DFT results

When an I atom (bonded to Hf, and to Si of the surface; one of 2 alike) of intact adsorbed HfI4 on clean Si(100)-p(2×2) with buckled dimers (coverage = 0.85/nm2) is calculated with HSE06 ΔSCF on r2SCAN+rVV10 geometries (remark: its lab check passed, but had no case like this), the EB(I 3d5/2) (adsorbate-free surface E_vac = 0, calibrated to one experimental line) is 625.31 eV.
We ran DFT-PBEsol on randomly placed Si atoms on Ta sites in TaN (P-6m2) (5.9 per 100 lattice sites, or 12% of the Ta sites) and found that its typical Si–Si nearest-neighbor distance is 3.07 Å, its typical dNN(Si→Ta) is 2.62 Å, its typical dNN(Si→N) is 1.89 Å, its typical Ta–Ta nearest-neighbor distance is 2.86 Å, its typical dNN(Ta→N) is 2.16 Å and its typical N–N nearest-neighbor distance is 2.81 Å.
We ran ωB97M-V/SMD//B3LYP-D4 on the breaking of the Ta-O bond in a cluster model of Ta2O5, TaO(OH)2-OTaO(OH)2, on reaction with HBr in the aqueous phase (3 extra explicit H2O, [preassociated etchant] = 1 M, via initial coordination of the entering group to the metal) (remark: this method missed its lab check; the metal has fewer neighbors than in many solids, so may react far more easily than its film; the metal may hold too few waters; ωB97M-V's barriers on metals are below measured ones; forms with a further bridge, which can be much lower, were left out) and found that its Gibbs free energy barrier at 25 °C (largest rise from the reactants or any preceding minimum, including off-path minima) is 60.9 kJ mol⁻¹ and its log10 of the pseudo-first-order Eyring rate constant per bond in s⁻¹ at 25 °C and 1 mol/L preassociated etchant is 2.1.
We ran a collision-limit estimate on CCSD(T)//PBE0-D3(BJ) on the gas-phase reaction GaH2(CF3) → GaH(CF3) + H (remark: not checked against measurements) and found that its log10 of the upper-bound first-order rate constant (s⁻¹) in the high-pressure limit at 200 °C is -21.1, its log10 of the upper-bound first-order rate constant (s⁻¹) in the high-pressure limit at 300 °C is -14.5 and its log10 of the upper-bound first-order rate constant (s⁻¹) in the high-pressure limit at 400 °C is -9.8.
When H2* + Cl* → HCl* + H* on Ru(0001) (6.9 Cl/nm² precoverage) (periodic surface cell of 1.02 square nanometres) is calculated with rev-vdW-DF2, the H–H distance at the transition state (breaking bond) is 1.33 Å, the H-Cl bond length in the transition state (forming bond) is 1.37 Å, the modulus of the imaginary harmonic frequency of the transition structure on a rigid slab is 49 cm^-1, the transition-state net Bader charge of the adsorbate is -0.26 e and the ZPE correction to Ea,fwd is 0.04 eV.
We ran r2SCAN+rVV10 on the etch step (*O)3Ge(OH) + HF(g) → (*O)3GeF + H2O(g) (HF replacing OH; Ge in place of the reacting Si atom) on α-cristobalite SiO2(101) at a single-silanol coverage of 4.9 groups/nm² (lateral cell size: 1.63 nm²) (remark: not checked against measurements) and found that its energy change on adsorption of the intact reactant (negative if bound) is -0.66 eV, its net energy change from isolated reactants to isolated products is -0.09 eV, its energy of the adsorbed products relative to the separated reactants is -0.82 eV and its desorption energy of the gas-phase product is 0.72 eV.
We ran PBE0-D3(BJ) on r2SCAN+rVV10 geometries on one NH3 molecule in a-C:H (36 at.% H, C96H54) (lowest-energy interstitial site of one cell, centre 2.57 Å from the nearest pristine host atom, shortest nonbonded contact H···H 2.25 Å) (remark: not checked against measurements; the glass is a bond-switching model; for the intact gas, which may also react with the glass) and found that its E_sol (vs. free gas, < 0 if bound) is -0.46 eV.
We ran DD-r2SCAN on Si on Hf's site next to a vacancy of O in HfO2 (Pca21) (in its lowest form at each charge) (remark: its two charges lie on unlike sites or axes; not checked against measurements) and found that its trap level Et − Ev (2+/1+) is 4.45 eV, its pressure coefficient of the energy separation from the VBM up to the (+2/+1) level is -43 meV/GPa and its linear pressure coefficient of E_CBM − ε(+2/+1) is 55 meV/GPa.
When the gas-phase dissociation SnMe2I → SnMeI + CH3 is calculated with PBE0-D3(BJ)//ωB97X-D3(BJ) (remark: not checked against measurements), the 0 K bond dissociation energy is 1.42 eV.
We ran LAK on r2SCAN geometries on a Ga atom (bonded to 4 O; 3.85 Å from the defect) at an O vacancy (charge 0; the missing O was bonded to 3 In and 1 Zn; nearest metals In at 1.8 Å, In at 2.0 Å, Zn at 2.1 Å, In at 2.6 Å and Ga at 3.3 Å) in amorphous In-Ga-Zn oxide (In:Ga:Zn = 2:1:1) (remark: such values missed their lab check; a learned potential made the glass) and found that its quadrupole interaction constant C_Q of the ⁷¹Ga nucleus is -14.0 MHz.
When an O vacancy in amorphous Ga-Zn oxide (Ga:Zn = 1:2) (mean over sites) is calculated with HISS (remark: a learned potential made the glass; not checked against measurements), the lowest vacancy hopping barrier for a single hop in the +2 charge state is 0.82 eV.
When Y3Ru (Pnma) (structure optimized with r2SCAN, axes chosen so that b > a > c) is calculated with LAK, the ρλ along the a axis at constant λ is 47.8 ×10⁻¹⁶ Ω m², the resistivity–mean free path product for transport along b, constant-λ approximation is 31.2 ×10⁻¹⁶ Ω m², the product of bulk resistivity and electron mean free path for current along c, with constant mean free path is 34.0 ×10⁻¹⁶ Ω m² and the ρλ product (constant mean free path, from the direction-averaged conductivity) is 36.4 ×10⁻¹⁶ Ω m².
We ran scalar-relativistic Hartree-Fock on an isolated pair of neutral Si and Hg atoms (lowest electronic state found, head-on collision, by centre-of-mass energy) (remark: not checked against measurements) and found that its r_min at 1 eV is 2.150 Å, its r_min at 3 eV is 1.914 Å, its r_min at 10 eV is 1.625 Å, its r_min at 30 eV is 1.352 Å, its r_min at 100 eV is 1.068 Å and its r_min at 300 eV is 0.829 Å.
When Cr_La in hexagonal lanthanum sesquioxide (P-3m1) (lowest-energy configuration for each charge state) is calculated with DD-r2SCAN (remark: not checked against measurements), the relaxation volume in charge state -1 with the Fermi level at the valence band maximum is -3.3 Å^3 and the relaxation volume (charge state -1, electron reservoir at the CBM) is -3.8 Å^3.
When the reaction Ge-H* + SiMe3(NMe2) → Ge-NMe2* + SiHMe3 (ligand's swap with surface hydrogen) on H-passivated Ge(100)-(2×1), each dimer atom bonded to one H (1.28 nm² simulation cell) is calculated with rev-vdW-DF2//r2SCAN+rVV10 (remark: not checked against measurements), the Ea from the adsorbed state is 1.48 eV, the transition-state energy relative to the separated reactants is 1.06 eV, the barrier for the back reaction of the adsorbed products is 1.00 eV and the max(Ej − Ei) over all states i and later states j of the reaction path, including the desorbed state is 1.48 eV.
When a recoiling Si atom in Si3N4 (β-Si3N4 structure, bonded to 4 N, 182-atom cell at 0 K, kicked about 3° off the line of one of its bonds, towards that neighbour, 3° from pointing at a bonded neighbour, 90° from the c axis, on a line that passes 0.1 Å from the N atom 1.7 Å ahead, one trajectory after a recoil of 22.6 eV) is calculated with r2SCAN molecular dynamics, the PKA displacement at t = 37.58 fs is 0.50 Å, the PKA displacement at t = 55.97 fs is 0.24 Å, the PKA displacement at t = 83.86 fs is 0.46 Å, the PKA displacement at t = 122.43 fs is 1.29 Å, the PKA displacement at t = 184.24 fs is 1.10 Å and the PKA displacement at t = 275.46 fs is 0.28 Å.
When Mn segregated at the Σ7 (321)[-111] symmetric tilt grain boundary in fcc Rh (Rh substitutional site, 0.5 Å off the boundary plane, 1 solute/0.81 nm²) is calculated with DFT-r2SCAN (remark: this method missed its lab check), the solute binding energy relative to a substitutional site in bulk Rh, negative if bound is 0.03 eV.
We ran DFT-r2SCAN on an O atom (bonded to 1 Ga and 2 Zn; 3.04 Å from the defect) at interstitial H (charge +1; as a hydroxyl; nearest metals Zn at 2.2 Å, Zn at 2.4 Å, Ga at 2.4 Å, Zn at 2.5 Å and Zn at 2.5 Å) in amorphous In-Ga-Zn oxide (In:Ga:Zn = 1:3:2) (remark: not checked against measurements; a learned potential made the glass; without the cell's charged background, about 0.2 eV higher per unit of positive charge; with the core hole its sign may differ) and found that its initial-state chemical shift of the O 1s binding energy from its mean in the defect-free film is -0.25 eV and its initial-state contribution to the O 1s binding energy shift, referenced to the same atom with no defect present is 0.22 eV.
When W on Si sites at the (211) twin boundary in C11b WSi2 (a single antisite in a boundary cell of area 0.85 nm²) is calculated with DFT-r2SCAN (remark: not checked against measurements), the Rice-Wang change in work of separation per antisite atom, with the antisite atom at its most stable site on either fracture surface (negative = embrittling) is 0.36 eV, the work-of-separation change per unit area with the antisite atom at its lowest-energy site on either fracture surface is 0.07 J/m^2 and the E_seg^FS, antisite from bulk WSi2 to its most stable site on either fracture surface (negative = binding) is -3.04 eV.
We ran DFT-r2SCAN on an In atom (bonded to 6 O; 3.95 Å from the defect) at an O vacancy (charge +2; the missing O was bonded to 2 In, 1 Ga and 1 Zn; nearest metals Zn at 2.2 Å, In at 2.5 Å, In at 2.6 Å, Ga at 3.0 Å and Ga at 3.3 Å) in low-density a-InGaZnO4 (ρ = 5.53 g/cm³) (remark: such values missed their lab check, which had only other elements; a learned potential made the glass; includes a lasting rearrangement of the glass) and found that its ¹¹⁵In quadrupolar coupling constant C_Q is -128 MHz and its ηQ is 0.74.
When bilayer PtS2 in antiparallel alignment as it slides from the AbC AcB to the AbC BaC configuration (compressed along the stacking direction at 4 GPa, stacking written bottom first, anions in caps) is calculated with rev-vdW-DF2 (remark: not checked against measurements; sensitive to the choice of valence shells), the FK-model line energy of a shear stacking boundary is 1.374 eV/nm, the tensile DW energy (FK model) is 2.283 eV/nm and the domain wall width w_tensile (FK model) is 3.27 nm.
When Cu diffusing by the vacancy mechanism in cobalt disilicide (Fm-3m) (Co-site substitutional–vacancy pair, vacancy also on the Co site) is calculated with optB86b-vdW on r2SCAN geometries (remark: not checked against measurements; an upper bound; activation energies built on it missed their lab check), the migration barrier in all three dimensions is 2.53 eV and the maximum saddle-point energy of the dopant-moving jumps, with the lowest dopant–vacancy pair as zero is 1.27 eV.
When the reaction Ge2H6(g) → GeH3* + GeH3* (dissociative adsorption; GeH3 goes to the Ge atom and GeH3 to the Si atom) at the two atoms of one dimer (bare Si and bare Ge) on (001)-(2×1) surface of Si0.75Ge0.25 strained to silicon (−1.0%), hydrogen-terminated away from the reaction site (2.36 nm² simulation cell) is calculated with rev-vdW-DF2//r2SCAN+rVV10 (remark: r2SCAN+rVV10 missed its lab check on barriers; one random arrangement of the alloy), the Ea from the adsorbed state is 0.79 eV, the transition-state energy relative to the separated reactants is 0.23 eV and the overall kinetic barrier (largest cumulative energy climb between any state and a later one) is 0.79 eV.
We ran DFT-PBEsol on Ca-Zr co-doped wurtzite AlN with 8.33% Ca and 8.33% Zr on the cation sites ((0001) film, 0% epitaxial strain, one Al40Ca4Zr4N48 SQS supercell) (remark: the same calculation in r2SCAN+rVV10 missed its lab check) and found that its k_t² is 10.7 %.
We ran HSE06 on r2SCAN geometries on an O atom (bonded to 1 In, 1 Ga and 1 Zn at 1.83 to 2.13 Å) in a-In–Ga–Zn–O with cation ratio In:Ga:Zn = 2:2:1 (quenched sample no. 5, free of defects) (remark: such values missed their lab check; a learned potential made the glass) and found that its ¹⁷O QCC (C_Q) is 4.07 MHz.
When a parallel bilayer of WSe2 sliding from AbA BcB to AbA CaC stacking (under a vertical pressure of 4 GPa, sites lettered from the bottom, anions in capitals) is calculated with optB86b-vdW (remark: not checked against measurements; sensitive to the choice of valence shells), the interlayer slip barrier is 41.14 meV per unit cell, the E_barrier/A for interlayer sliding is 4.371 meV/Å^2 and the maximum interlayer shear stress is 1154 MPa.
When a Ga atom (neighbours O at 1.85, 1.85 and 1.88 Å; nearest metal Zn at 2.79 Å; 1.74 Å from the defect) with the most spin in its sphere at an O vacancy (charge +1; the missing O was bonded to 1 Ga and 2 Zn; nearest metals Zn at 1.7 Å, Ga at 1.7 Å, Zn at 2.3 Å, Zn at 2.6 Å and Ga at 3.3 Å) in a-In–Ga–Zn–O with cation ratio In:Ga:Zn = 1:3:6 is calculated with HSE06 on r2SCAN geometries (remark: a learned potential made the glass; this form is never the stable one in HSE06), the s-projected atomic spin population (PAW sphere) is 0.083 electrons, the α minus β p-electron population in the atom's PAW sphere is 0.107 electrons and the d-orbital spin population in the atom's PAW sphere is 0.009 electrons.
We ran CCSD(T)//ωB97X-D3(BJ) on gas-phase InHCl fragmenting into InCl and atomic hydrogen (remark: not checked against measurements) and found that its 0 K bond dissociation energy is 0.72 eV.
When the (111)[1-10] symmetric tilt grain boundary in θ-CuAl2 is calculated with DFT-r2SCAN (remark: may include another fault beside the boundary; a lower structure may exist), the shortest Al–Al interatomic distance is 2.62 Å, the smallest distance between an aluminum atom and any copper atom is 2.36 Å and the shortest Cu–Cu interatomic distance is 2.39 Å.
When the gas-phase reaction Zn(C2H5)(dmap) → ZnH(C2H5) + CH3N(CH3)CH2C(CH3)O (dmap: 1-dimethylamino-2-propoxide) is calculated with ωB97M(2)//PBE0-D3(BJ) (remark: not checked against measurements), the reaction enthalpy ΔrH at T = 298 K is 155.5 kJ mol⁻¹.
We ran PBE0-D3(BJ)//ωB97X-D3(BJ) on the gas-phase dissociative ionization e⁻ + EtCHO → CH2CHO + CH3⁺ + 2 e⁻ (parent molecule: propanal) and found that its minimum energy thermochemically required for the reaction at 0 K is 13.43 eV.
When a Zn atom (bonded to 4 O; 3.56 Å from the defect) at an O vacancy (charge +2; the missing O was bonded to 1 In and 3 Zn; nearest metals Zn at 1.9 Å, In at 2.6 Å, Zn at 2.7 Å, Zn at 2.7 Å and Zn at 3.1 Å) in amorphous In-Zn-O with In:Zn = 1:3 is calculated with LAK on r2SCAN geometries (remark: such values missed their lab check; a learned potential made the glass), the ⁶⁷Zn NQCC (C_Q) is 14.1 MHz.